First-principles data

ThCs2H2S4 (#2), Br_S defect (next to 2 Th), sublattice concentration 1/16; r²SCAN; calculated gap between filled and empty levels: 0.000 eV